Computed values

formula & functional & result \\
\hline
TiC/2.1 nm HfO$_{2}$/0.5 nm SiO$_{2}$ (O-plane vacancies: 3, contact-plane vacancies: 4, 2nd plane: 3 N + 1 O) & drift-diffusion with the PBEsol/HSE06 barrier & threshold voltage -0.191 V; channel charge 16.4 10¹²/cm² \\
TaC on a 1.8 nm/0.5 nm HfO$_{2}$/SiO$_{2}$ gate dielectric (3 O-plane N, 2 contact-plane Hf) & LDA & threshold voltage -0.0637 V; log10 of the gate leakage -1.20 A/cm²; effective work function 4.13 eV; work of separation 7.81 J/m² \\